Simulation summary

According to DFT (r2SCAN), LaMg2Au2Ge2 (#166) has a free-carrier plasma energy without interband screening of 4.01 eV, a lowest bare plasma energy over all polarisations of 3.83 eV, a first (lowest) plasmon energy of 12.17 eV, a fraction of incident sunlight absorbed by an opaque specimen of 50 %, a VLT (10 nm film) of 23 % and a hyperbolic window width of 0.00 eV.
At the DFT (r2SCAN) level, CaAgZnIn (#216) shows an average volume of calcium atoms by Bader partitioning of 13.4 Å3, an average volume of silver atoms by Bader partitioning of 24.0 Å3, an average volume of zinc atoms by Bader partitioning of 21.1 Å3 and an average volume of indium atoms by Bader partitioning of 25.0 Å3.
According to r²SCAN+rVV10, La3TiSe6 (#36) has a formation energy of -2.00 eV per atom.
According to DFT (r2SCAN), Y7Ir2Te2 (Imm2) has a reflectance trough wavelength of 500 nm and a reflectivity at the bottom of the spectral dip of 35 %.
At the DFT (r2SCAN) level, Cs2PbCdO4 (#82) shows an E_hull of 50 meV/atom, an atomization energy per atom of 3.36 eV per atom, a theoretical density of 6.17 g/cc and a formation enthalpy with spin-orbit coupling of -1.255 eV per atom.
At the DFT (r2SCAN) level, Ca2RhPt3Si4 (#115) shows a mean net atomic charge of Ca from Bader analysis of 1.42 e, a mean net atomic charge of Rh from Bader analysis of -0.77 e, a mean net atomic charge of Pt from Bader analysis of -1.86 e and a mean net atomic charge of Si from Bader analysis of 0.88 e.
According to DFT (r2SCAN), Ce2BeS4 (#11) has an E_hull of 55 meV/atom, an atomization energy per atom of 5.39 eV per atom and a theoretical density of 4.59 g/cc.
According to hybrid DFT (HSE06), Y2BiSb (#141) has a bandgap calculated with spin–orbit coupling (SOC) of 0.00 eV.